Simulation summary

1. bare W(110) surface, reaction [C2H5S]* + HfCp(NMe2)3 → NMe2* + [C2H5S]Hf(C5H5)(NMe2)2 (HfCp(NMe2)3 = (cyclopentadienyl)tris(dimethylamido)hafnium) at a full inhibitor layer of ethanethiol (bound by EtSH → C2H5S* + ½ H2; 6.1 per nm²), less one molecule per cell,, surface cell area 1.48 nm², p = 10 Pa: transition-state theory on optB88-vdW//r2SCAN+rVV10 (remark: not checked against measurements; from a constrained structure, not a true saddle; with estimated vibrations) lg(k/s⁻¹) for the reaction starting from the adsorbed state, 250 °C -10.8
2. CH3CH2CH2 adsorbed on Al-terminated γ-TiAl(110): RPBE//rev-vdW-DF2 (remark: the same calculation in rev-vdW-DF2 missed its lab check) formation energy relative to CH4(g) and H2(g) 2.50 eV
3. surface reaction Mo(NH)(OH)Cl2(ads) → Mo(NH)Cl2(ads) + OH(ads) on Mo/N-terminated β-Mo2N(001): RPBE//rev-vdW-DF2 (remark: this method puts whole depositions too far uphill; the program warned about an electronic state) reaction energy relative to isolated adsorbed species, without coadsorbate interactions 0.80 eV
4. MgO (space group Fm-3m), Fe on Mg's site, charge +1, 5 unpaired electrons, no free-carrier scattering, 1e20 defects/cm³: HSE06 (partly with r2SCAN force constants) + T-matrix and Boltzmann transport (remark: the same calculation in r2SCAN missed its lab check on dopants that give free carriers; the defect's scattering is probably a little low; leaves out scattering by the defect's spin or reorientation) thermal conductivity (lattice part, 200 K) 71.2 W m⁻¹ K⁻¹, thermal conductivity (lattice part, 400 K) 34.9 W m⁻¹ K⁻¹, thermal conductivity (lattice part, 600 K) 22.4 W m⁻¹ K⁻¹
5. α-cristobalite SiO2(101) with 4.9 Si-H per nm², band of the bend of SiH bonded to three O (mixed with the motion of the slab's own bonds; 16 modes per cell), slab model with a cell area of 1.6 nm²: r2SCAN+rVV10 (remark: not checked against measurements) IR band intensity per simulation cell (electric field along the surface normal) 56 km/mol
6. SiHF2 adsorbed on the Ir(211) surface: rev-vdW-DF2 total net Bader charge summed over the adsorbate atoms 0.37 e, Δφ on adsorption at 1.09 nm² per adsorbate 0.26 eV, highest unscaled harmonic adsorbate frequency ω_max 2128 cm^-1
7. HfZrO4 (space group Pc), N on O's site next to a vacancy of O, polar orthorhombic phase, Hf and Zr in alternate (001) planes, charge 0, spin 1/2, on the O site with 1 Hf and 2 Zr at a mean 2.11 Å and the O site with 2 Hf and 2 Zr at a mean 2.19 Å, about C1 symmetry, nucleus: N with 2 Zr at 2.07 to 2.23 Å and 2 Hf at 2.13 to 2.15 Å, part of the defect, 4.47 Å from the atom with the most spin: r2SCAN on HSE06 geometries (remark: in a test radical the isotropic part was over 25% off the all-electron value) a_iso(¹⁴N) 4.72 MHz, axial part b of the ¹⁴N hyperfine interaction (A∥ = a_iso + 2b) 1.93 MHz
8. an O vacancy near the interface of amorphous HfO2 on amorphous InGaZnO4, 1.0 Å into the amorphous InGaZnO4 from interface 1: HISS (remark: one site in one model; shallow levels aren't counted; includes a wider rearrangement of the stack; a lower structure may be missing) equilibrium charge state over the entire bandgap of amorphous InGaZnO4 2 e
9. loss of H⁻ from Si2H3 on gas-phase electron attachment to leave neutral SiH2Si, parent molecule: disilenyl radical: ωB97M-V//ωB97X-D3(BJ) (remark: not checked against measurements) thermochemical threshold at 0 K 2.01 eV
10. wurtzite AlN with Gd on 4.17% of the cation sites, stress-free, one quasi-random Al46Gd2N48 cell: DFT (PBEsol) clamped static relative permittivity perpendicular to the c axis 8.69, ε_33^S (static) 10.34
11. the gas-phase reaction Mo(MeCp)(CO)2(NO) + H2 → MoH(CO)2(NO) + MeCpH: transition-state theory on ωB97M(2)//PBE0-D3(BJ) (remark: not checked against measurements; the saddle lies below the separated products; oxidative addition wasn't searched) log10(k′/s⁻¹), with k′ the pseudo-first-order rate constant at 100 Pa co-reactant and 200 °C -26.1, log10(k′/s⁻¹), with k′ the pseudo-first-order rate constant at 100 Pa co-reactant and 300 °C -19.7, log10(k′/s⁻¹), with k′ the pseudo-first-order rate constant at 100 Pa co-reactant and 400 °C -15.2
12. gas-phase dissociative ionization e⁻ + Ir(hfac)(CO) → Ir(hfac)⁺ + CO + 2 e⁻, hfac: hexafluoroacetylacetonato: ωB97M-V//ωB97X-D3(BJ) (remark: not checked against measurements; far from the other functionals) thermochemical threshold at 0 K 10.61 eV